DFT results

An In atom (bonded to 4 O; 2.21 Å from the defect) at an O vacancy (charge +2; the missing O was bonded to 1 In, 1 Ga and 1 Zn; nearest metals In at 2.2 Å, Zn at 2.2 Å, Ga at 2.8 Å, Zn at 3.1 Å and In at 3.5 Å) in low-density a-InGaZnO4 model with ρ = 5.24 g·cm⁻³ was studied in DFT-r2SCAN (remark: such values missed their lab check, which had only other elements; a learned potential made the glass; includes a lasting rearrangement of the glass), where its ¹¹⁵In nuclear quadrupole coupling constant (C_Q) equals 257 MHz and its η (EFG) equals 0.81.